Ga5N3As2 (Cm) was studied in LDA (remark: doubtful: it includes the strain energy of another functional's geometry), where its ΔEf equals -0.46 eV/atom.
AgMnTiSe4 (Imma) was studied in MACE-MPA-0 (machine-learned potential), where its ΔEf equals -0.65 eV/atom.
Within SevenNet-l3i5 (machine-learned potential), Hg5S3SeTe (R3m) is found to have a ΔEf of 0.01 eV/atom.
Within PBEsol, Rb2CaBr2I2 (I4/mmm) is found to have a ΔEf of -1.90 eV/atom.